First-principles data

Au1 Ca1 Y1 Zn1 (space group P4mm)
functional: DFT (r2SCAN)
resistivity times mean free path along worst axis: 19.6 ×10⁻¹⁶ Ω m²

Ge4 Ir3 La2 Mn1 (space group P-4m2)
functional: DFT (r2SCAN)
resistivity times mean free path along worst axis: 89.9 ×10⁻¹⁶ Ω m²

Ti7Bi2 (space group P-62m)
functional: DFT (r2SCAN)
resistivity times mean free path along worst axis: 37.1 ×10⁻¹⁶ Ω m²
spin polarisation of current: 11 %

Cu1 Ni2 Sc2 (space group Immm)
functional: DFT (r2SCAN)
resistivity times mean free path along worst axis: 24.5 ×10⁻¹⁶ Ω m²